First-principles data

With r²SCAN, we obtain for an excess electron self-trapped as a small polaron in Ca₃WO₆ (R-3) a self-trapping energy of 0.63 eV, a trap level below the conduction band edge of 1.57 eV and a lattice distortion energy of 0.94 eV.
Calculations on an excess electron self-trapped as a small polaron in Ga₃Al₂P₃S₃ (Pmm2) with r²SCAN (remark: no self-trapped carrier was found) yield a self-trapping energy of 0.00 eV.